Simulation summary

vdW-DF2 run on orthorhombic CSi2Sn in #42, (100)-oriented surface, 16.5 Å film finished: ionisation energy = 4.98 eV